First-principles data

MS-B86bl predicts that neutral $\mathrm{Y_{W}}$ in Y$_{3}$WO$_{7}$ (C222$_{1}$) (supercell of 44 atoms) has a DOS near E$_{F}$ (about ±0.4 eV) of 0.174 states/eV per atom.
r2SCAN+rVV10 predicts that YPd5Al2 (Fmmm) (remark: doubtful) has a DOS near E$_{F}$ (about ±0.4 eV) of 0.249 states/eV per atom.
PBEsol predicts that BaPdSi (P2$_{1}$3) has a DOS near E$_{F}$ (about ±0.4 eV) of 0.338 states/eV per atom.
HISS predicts that CaLa$_{3}$Ti$_{4}$O$_{12}$ (Pm) has a DOS near E$_{F}$ (about ±0.4 eV) of 0.277 states/eV per atom.
HSE06+D3(BJ) gives TaMoS$_{4}$ (Pmma) a DOS near E$_{F}$ (about ±0.4 eV) of 0.292 states/eV per atom.
r2SCAN-L gives HfZrTiN$_{2}$ (Cm) a DOS near E$_{F}$ (about ±0.4 eV) of 0.439 states/eV per atom.
vdW-DF3-opt1 predicts that Ti4InC2P (P-6m2) has a DOS near E$_{F}$ (about ±0.4 eV) of 0.507 states/eV per atom.
r2SCAN predicts that $\mathrm{Mo_{Ir}}$ in B2 IrAl (Pm$\bar{3}$m) (Mo doping level: 6.25%) has a DOS near E$_{F}$ (about ±0.4 eV) of 0.222 states/eV per atom.
LDA predicts that L10 NiFe (P4/mmm) has a DOS near E$_{F}$ (about ±0.4 eV) of 0.986 states/eV per atom, a near-E$_{F}$ spin polarization of -22.79 % and a maximum local spin moment of 2.493 Bohr magnetons. As measured, Fe0.5Ni0.5 (alloy, Fm-3m) has an ordered moment of 2.6 μB (for Fe, neutron diffraction and magnetometry).
HISS gives neutral $\mathrm{V_{Ru}}$ in RuPt$_{2}$ (I4/mmm) (supercell of 27 atoms) a DOS near E$_{F}$ (about ±0.4 eV) of 0.744 states/eV per atom.
vdW-DF-cx+SOC predicts that $\mathrm{Ca_{Mn}}$ in manganese distannide (I4/mcm) (Ca doping level: 12.5%) has a DOS near E$_{F}$ (about ±0.4 eV) of 0.632 states/eV per atom, a total magnetization of the cell of 14.94 Bohr magnetons, a maximum local spin moment of 2.931 Bohr magnetons and a largest absolute orbital contribution to an atom's magnetic moment of 0.042 Bohr magnetons.
r2SCAN gives neutral $\mathrm{Vac_{V}}$ (site 4 of 5) in V$_{11}$Ir (C2/m) (supercell of 24 atoms) a DOS near E$_{F}$ (about ±0.4 eV) of 1.236 states/eV per atom.
HSE06 predicts that Hf substituting for Zr (site 2 of 3) in Zr3Al2 (P42/mnm) (1 in 24) has a DOS near E$_{F}$ (about ±0.4 eV) of 0.746 states/eV per atom.
PBEsol gives Zn substituting for As in Ba2Au2SnAs (P-6m2) (1 in 4) a DOS near E$_{F}$ (about ±0.4 eV) of 0.509 states/eV per atom.
LDA gives MoO8TiV2 (Immm) a DOS near E$_{F}$ (about ±0.4 eV) of 0.635 states/eV per atom, a near-E$_{F}$ spin polarization of 43.64 % and a maximum local spin moment of 1.158 Bohr magnetons.
r2SCAN+D3(BJ) gives V substituting for Zr in ZrPt2Se6 (P-3m1) (1 in 4) a DOS near E$_{F}$ (about ±0.4 eV) of 0.198 states/eV per atom, a near-E$_{F}$ spin polarization of 45.58 %, a total magnetization of the cell of 1.697 Bohr magnetons and a maximum local spin moment of 1.794 Bohr magnetons.
r2SCAN gives $\mathrm{Ge_{Ga}}$ (site 2 of 3) in Tb$_{2}$CoGa$_{8}$ (P4/mmm) (Ge doping level: 6.25%) (remark: not the ground state) a DOS near E$_{F}$ (about ±0.4 eV) of 0.492 states/eV per atom, a near-E$_{F}$ spin polarization of -33.18 %, a total magnetization of the cell of 23.66 Bohr magnetons and a maximum local spin moment of 6.031 Bohr magnetons.
mBEEF gives Pd$_{2}$Sn (Pnma) a DOS near E$_{F}$ (about ±0.4 eV) of 0.329 states/eV per atom.
HSE06 gives a neutral Li interstitial in InB4Sb5 (Cm) (30-atom cell) a DOS near E$_{F}$ (about ±0.4 eV) of 0.158 states/eV per atom.
r2SCAN gives neutral $\mathrm{V_{Rh}}$ in ScRh$_{2}$NiB (P4/mmm) (supercell of 30 atoms) a DOS near E$_{F}$ (about ±0.4 eV) of 0.241 states/eV per atom.
LDA predicts that Sc$_{6}$Sb$_{3}$AsSe$_{2}$ (C2/m) has a DOS near E$_{F}$ (about ±0.4 eV) of 0.401 states/eV per atom.
PBEsol gives neutral $\mathrm{V_{Cu}}$ in TaPt$_{9}$Cu$_{2}$ (P4/mmm) (supercell of 24 atoms) a DOS near E$_{F}$ (about ±0.4 eV) of 0.872 states/eV per atom.
r2SCAN+SOC predicts that dizirconium carbide (P$\bar{3}$m1) has a DOS near E$_{F}$ (about ±0.4 eV) of 0.734 states/eV per atom.
r2SCAN gives a neutral Ge vacancy (next to 2 Ni, 4 Pt and 2 Ru) in RuPt4NiGe4 (Amm2) (30-atom cell) a DOS near E$_{F}$ (about ±0.4 eV) of 0.434 states/eV per atom.